First-principles data

PBEsol on HSE06 geometries predicts that Sb on Si's site next to interstitial Si in diamond cubic Si (space group Fd-3m) (charge 0, spin 1/2, about Cs symmetry, nucleus: Si with 4 Si at 2.29 to 2.44 Å, part of the defect, 3.05 Å from the atom with the most spin) has a net unpaired spin inside the atomic Voronoi polyhedron of 0.051 electrons.

DD-PBE0 on HSE06 geometries gives a vacancy of C next to interstitial H in 4H-SiC (space group P63mc) (4H polytype, charge 0, spin 1/2, on the quasi-cubic site of C, about Cs symmetry, nucleus: Si with 4 C at 1.87 to 1.90 Å, 3.02 Å from the atom with the most spin, mean of 2 alike) a net unpaired spin inside the atomic Voronoi polyhedron of 0.013 electrons.

HSE06 gives N on O's site next to Si on Hf's site in monoclinic HfO2 (space group P21/c) (charge +2, spin 1/2, on the O site with 3 Hf at a mean 2.08 Å, about C1 symmetry, nucleus: Hf with 6 O at 2.04 to 2.24 Å and 1 N at 2.22 Å, 2.22 Å from the atom with the most spin) a net unpaired spin inside the atomic Voronoi polyhedron of -0.008 electrons, a spin-up minus spin-down p occupation in the atom's PAW sphere of -0.001 electrons and a d contribution to the site's PAW-sphere spin magnetisation of -0.009 electrons.